- orthorhombic SrAl₂Te₄ (No. 66): r2SCAN+rVV10 shifted to the HSE06 gap refractive index at 589 nm (along a) 2.96, refractive index at 589 nm (along b) 2.72, refractive index at 589 nm (along c) 2.72
- orthorhombic TlCdCl₃ (No. 62): r2SCAN+rVV10 shifted to the HSE06 gap refractive index at 589 nm (along a) 2.06, refractive index at 589 nm (along b) 2.07, refractive index at 589 nm (along c) 2.06
- rhombohedral K₃MnCrO₈ (No. 160): r2SCAN shifted to the HSE06 gap refractive index at 589 nm (across c) 2.13, refractive index at 589 nm (along c) 2.62
- triclinic C₂₄H₂₆N₄ (No. 2): r2SCAN+rVV10 shifted to the HSE06 gap refractive index at 589 nm (at 18° from a) 1.61, refractive index at 589 nm (at 40° from c) 1.77, refractive index at 589 nm (at 28° from b) 2.21
- monoclinic BaTeO₃ (No. 14): r2SCAN shifted to the HSE06 gap refractive index at 589 nm (at 12° from a) 1.83, refractive index at 589 nm (along b) 1.92, refractive index at 589 nm (at 25° from c) 1.96
- orthorhombic PaO₂Br (No. 63): r2SCAN shifted to the HSE06 gap + spin-orbit coupling refractive index at 589 nm (along a) 2.04, refractive index at 589 nm (along b) 2.11, refractive index at 589 nm (along c) 2.20
- monoclinic Mn₂ScTaO₆ (No. 14): r2SCAN+U shifted to the HSE06 gap refractive index at 589 nm (at 52° from c) 2.14, refractive index at 589 nm (along b) 2.17, refractive index at 589 nm (at 17° from a) 2.17
- monoclinic TlMg₂In₂Cl₇ (No. 12): r2SCAN+rVV10 shifted to the HSE06 gap refractive index at 589 nm (along b) 2.04, refractive index at 589 nm (at 48° from c) 2.04, refractive index at 589 nm (at 37° from a) 2.05
- Li2Sc2NiPdPb2 (P-4m2): r2SCAN shifted to the HSE06 gap refractive index at 589 nm (across c) 4.73, refractive index at 589 nm (along c) 4.54
- SnSiO3 (R-3): r2SCAN+rVV10 shifted to the HSE06 gap refractive index at 589 nm (across c) 2.17, refractive index at 589 nm (along c) 2.07
- monoclinic LiSrBr₃ (No. 15): r2SCAN+rVV10 shifted to the HSE06 gap refractive index at 589 nm (nearly perpendicular to the bc plane) 1.78, refractive index at 589 nm (along b) 1.78, refractive index at 589 nm (at 6° from c) 1.80
- trigonal Sr₄Ru₂O₉ (No. 150): r2SCAN shifted to the HSE06 gap refractive index at 589 nm (across c) 2.31, refractive index at 589 nm (along c) 2.27
- hexagonal Ta₆O₁₃(TeO₃)₂ (No. 176): r2SCAN+rVV10 shifted to the HSE06 gap refractive index at 589 nm (across c) 2.25, refractive index at 589 nm (along c) 2.24
- LiMg4Ru2H13 (P63/mmc): r2SCAN shifted to the HSE06 gap refractive index at 589 nm (across c) 2.14, refractive index at 589 nm (along c) 2.08
- triclinic C₇H₁₀I₂N₂OSe (No. 2): r2SCAN+rVV10 shifted to the HSE06 gap refractive index at 589 nm (at 21° from b) 1.67, refractive index at 589 nm (at 47° from c) 2.00, refractive index at 589 nm (at 35° from a) 2.80
- triclinic SrGaS₃ (No. 2): r2SCAN shifted to the HSE06 gap refractive index at 589 nm (at 33° from a) 2.22, refractive index at 589 nm (at 47° from b) 2.33, refractive index at 589 nm (at 49° from b) 2.46
- triclinic Ca₂FeNpO₆ (No. 2): r2SCAN+U shifted to the HSE06 gap refractive index at 589 nm (at 42° from c) 2.29, refractive index at 589 nm (at 46° from a) 2.39, refractive index at 589 nm (at 42° from b) 2.50
- monoclinic KSrPSe₄ (No. 11): r2SCAN+rVV10 shifted to the HSE06 gap refractive index at 589 nm (at 44° from c) 2.28, refractive index at 589 nm (at 26° from a) 2.36, refractive index at 589 nm (along b) 2.37
- ZnIn2Cl8 (C2/m): r2SCAN+rVV10 shifted to the HSE06 gap refractive index at 589 nm (at 37° from a) 1.85, refractive index at 589 nm (along b) 1.87, refractive index at 589 nm (at 19° from c) 1.90
- monoclinic RbCoRhS₃ (No. 11): r2SCAN shifted to the HSE06 gap refractive index at 589 nm (at 23° from a) 2.47, refractive index at 589 nm (at 39° from b) 3.26, refractive index at 589 nm (at 51° from b) 3.88
- monoclinic Rb₃La₂AcTe₆ (No. 12): r2SCAN shifted to the HSE06 gap + spin-orbit coupling refractive index at 589 nm (perpendicular to the ab plane) 2.49, refractive index at 589 nm (along b) 2.73, refractive index at 589 nm (along a) 2.73
- monoclinic BaC₂O₄·2H₂O (No. 14): r2SCAN+rVV10 shifted to the HSE06 gap refractive index at 589 nm (at 38° from c) 1.53, refractive index at 589 nm (at 22° from a) 1.63, refractive index at 589 nm (along b) 1.74
- triclinic C₁₀H₁₁ClCuN₄O (No. 2): r2SCAN+rVV10 shifted to the HSE06 gap refractive index at 589 nm (at 23° from c) 1.65, refractive index at 589 nm (at 53° from b) 1.76, refractive index at 589 nm (at 36° from a) 1.95
- orthorhombic Rb₄OICl (No. 63): r2SCAN+rVV10 shifted to the HSE06 gap refractive index at 589 nm (along a) 1.66, refractive index at 589 nm (along b) 1.72, refractive index at 589 nm (along c) 1.66